Calculated properties

- the aqueous cleavage of the In-Sb bond of In(OH)2(H2O)-SbH2 (a cluster model of InSb) by water, 3 further explicit waters, in pure water, hydrolysis: PBE0-D3(BJ)/SMD//B3LYP-D4 (remark: this method missed its lab check; includes the metal's uptake of water; the metal may hold too few waters) Gibbs free energy of association of the separated reactants into the reactant complex at 25 °C -13.3 kJ/mol, Gibbs energy of the first transition state relative to the separated reactants (2 H transfers, 25 °C) 110.0 kJ/mol, relative Gibbs free energy of the intermediate at 25 °C (bond not yet cleaved, nothing new on the metal centre apart from water, separated reactants = 0) 66.2 kJ/mol, Gibbs free energy of the product complex relative to the separated reactants at 25 °C 68.5 kJ/mol
- F⁻-induced Si–N bond scission in Si(NH2)2F-NHSiH3 (a cluster representing silicon nitride) in water, 6 further explicit waters, etchant at 1 mol/L, associative path: r2SCAN-D4/SMD//B3LYP-D4 (remark: this method missed its lab check) Gibbs free energy of association of the separated reactants into the reactant complex at 25 °C 4.7 kJ/mol, relative Gibbs energy of TS1 (Si-O formation, 25 °C, separated reactants taken as zero) 37.7 kJ/mol, G(first intermediate, adduct) − G(separated reactants) at 25 °C 27.2 kJ/mol, ΔG(TS2, 2 H transfers) vs. separated reactants at 25 °C 37.4 kJ/mol, ΔG of the second intermediate vs. separated reactants (adduct, 25 °C) 32.4 kJ/mol, G_rel of the 3rd TS (H transfer, T = 25 °C, zero at separated reactants) 34.9 kJ/mol
- attack by water, facilitated by aqueous H2PO4⁻, that cleaves the Si–N linkage of a Si(NH2)3-NHSiH3 cluster representing silicon nitride, 3 further explicit waters, etchant at 1 mol/L, associative path: ωB97M-V/C-PCM//B3LYP-D4 (remark: this method missed its lab check) Gibbs free energy of association of the separated reactants into the reactant complex at 25 °C 28.8 kJ/mol, relative Gibbs energy of TS1 (Si-O formation, 25 °C, separated reactants taken as zero) 55.9 kJ/mol, G(first intermediate, adduct) − G(separated reactants) at 25 °C 28.9 kJ/mol, free energy of the hydrogen-transfer transition state TS2 with respect to the isolated reactants at 25 °C 24.9 kJ/mol, ΔG of the second intermediate vs. separated reactants (adduct, 25 °C) -8.2 kJ/mol, G_rel of the 3rd TS (H transfer, T = 25 °C, zero at separated reactants) 7.2 kJ/mol
- Si(OH)3–OSiH3 + H2O (aqueous Si–O cleavage assisted by HF, SiO2 cluster model), 3 further explicit waters, etchant at 1 mol/L, associative path: r2SCAN-D4/SMD//B3LYP-D4 (remark: this method missed its lab check) Gibbs free energy of association of the separated reactants into the reactant complex at 25 °C 14.1 kJ/mol, relative Gibbs energy of TS1 (Si-O formation, 25 °C, separated reactants taken as zero) 58.5 kJ/mol, G(first intermediate, adduct) − G(separated reactants) at 25 °C 53.9 kJ/mol, ΔG of the second intermediate vs. separated reactants (adduct, 25 °C) 72.7 kJ/mol, Gibbs free energy change for forming the third intermediate (adduct) from the isolated reactants at 25 °C 75.7 kJ/mol, Gibbs free energy of the product complex relative to the separated reactants at 25 °C 28.0 kJ/mol
- aqueous oxidation of the Si-Si bond of Si(OSiH3)(SiH3)2-SiH3 (a cluster model of silicon under its native oxide) by HO2⁻, 3 further explicit waters, etchant at 1 mol/L, multistep oxidation: ωB97M-V/SMD//B3LYP-D4 (remark: this method missed its lab check) Gibbs free energy of association of the separated reactants into the reactant complex at 25 °C 22.2 kJ/mol, G_rel of the first intermediate (uncleaved bond) at 25 °C, referenced to the free reactants 13.6 kJ/mol, Gibbs energy of the second transition state relative to the separated reactants (Si-O forms and Si-O breaks, 25 °C) 20.6 kJ/mol, ΔG of the second intermediate vs. separated reactants (adduct, 25 °C) -6.8 kJ/mol, Gibbs energy of the third transition state relative to the separated reactants (Si-O forms, Si-Si breaks and O-O breaks, 25 °C) 13.9 kJ/mol, Gibbs free energy of the product complex relative to the separated reactants at 25 °C -524.4 kJ/mol
- wet-etch step in which H3PO4 in water breaks the Al-O bond of the Al2O3 cluster model AlF2(H2O)-OAl(OH)2(H2O), 3 further explicit waters, etchant at 1 mol/L, a path on which the metal first binds the new group: ωB97M-V/C-PCM//B3LYP-D4 (remark: this method missed its lab check; includes the metal's uptake of water; the metal may hold too few waters; forms with a further bridge, which can be much lower, were left out) Gibbs free energy of association of the separated reactants into the reactant complex at 25 °C -8.2 kJ/mol, relative Gibbs energy of TS1 (Al-O formation, 25 °C, separated reactants taken as zero) -2.8 kJ/mol, Gibbs free energy change from the separated reactants to the bond-intact intermediate bearing a new non-water ligand on the metal center at 25 °C -50.4 kJ/mol, G_rel(TS2) at 25 °C (Al–O bond rupture, isolated reactants = 0) -18.8 kJ/mol, Gibbs free energy of the product complex relative to the separated reactants at 25 °C -37.7 kJ/mol
- oxidative attack of CH3C(O)OOH on the Si–H bond of the SiGe model cluster Si(GeH3)(SiH3)2-H in aqueous solution, 3 further explicit waters, etchant at 1 mol/L, one-step oxidation: ωB97M-V/C-PCM//B3LYP-D4 (remark: this method missed its lab check) Gibbs free energy of association of the separated reactants into the reactant complex at 25 °C 38.2 kJ/mol, Gibbs free energy of the product complex relative to the separated reactants at 25 °C -375.2 kJ/mol
- the aqueous cleavage of the Ge-Si bond of Ge(OSiH3)2(SiH3)-SiH3 (a cluster model of SiGe under its native oxide) by water, 3 further explicit waters, in pure water, direct path with no adduct: PBE0-D3(BJ)/SMD//B3LYP-D4 (remark: this method missed its lab check) Gibbs free energy of association of the separated reactants into the reactant complex at 25 °C 18.0 kJ/mol, Gibbs free energy ΔG of transition state 1 (where Ge–O forms, Ge–Si breaks and H is transferred) relative to the reactants at infinite separation at 25 °C 150.5 kJ/mol, free energy at 25 °C of the bond-cleaved intermediate with a new group on the centre, relative to the isolated reactants 145.8 kJ/mol, Gibbs free energy of the product complex relative to the separated reactants at 25 °C 5.6 kJ/mol